Computed values

With r2SCAN, we obtain for monoclinic Li2ZnO2 in Pm, #6 a density of 3.20 g/cm³ and a cohesive energy of 3.82 eV/atom.